| crystal | symmetry | theory | result |
|---|---|---|---|
| Rb2TaNbO6 | #160 | HSE | computed minimum direct band gap 3.91 eV |
| Li8Zr5S14 | #12 | r²SCAN | volume 19 Å³ per atom |
| LiNi2CrO4 | #65 | r2SCAN+U | volume 9 Å³ per atom |
| LiSiON | Pca21 | r2SCAN+rVV10 | magnetic moment per atom 0.0 μ_B/atom |